We ran r2SCAN+D3 on ZrCl4 [P2/c] and found that its computed E_g is 3.97 eV.